Calculated properties

CsRbBr₂Cl₄ (space group R-3m) by hybrid DFT (HSE06) -> bulk modulus 10 GPa